DFT results

low-density amorphous structure of InGaZnO4 at 4.75 grams per cubic centimetre, O atom (bonded to 1 In and 2 Ga at 1.87 to 2.05 Å), defect-free quenched configuration #6 / HSE06 on r²SCAN geometries (remark: such values missed their lab check; a learned potential made the glass) / electric quadrupole coupling constant C_Q of the O-17 nucleus 6.97 MHz